One impact of a neutral 50 eV Ar atom on free sheet of graphene (incident along the normal, aimed at a point 0.1 Å from the middle of the widest gap between the top atoms, on a line that passes 1.32 Å from C at the top and 1.36 Å from C at the top, slab at 0 K, depths below the host's highest atom, negative above it) was studied in r2SCAN molecular dynamics (remark: one trajectory, not a mean), where its distance from the projectile to the nearest atom at 0.8 fs equals 3.43 angstrom, its distance from the projectile to the nearest atom at 5 fs equals 2.85 angstrom, its distance from the projectile to the nearest atom at 9.3 fs equals 2.30 angstrom, its distance from the projectile to the nearest atom at 13.8 fs equals 1.87 angstrom, its distance from the projectile to the nearest atom at 16 fs equals 1.76 angstrom and its distance from the projectile to the nearest atom at 21.4 fs equals 1.73 angstrom.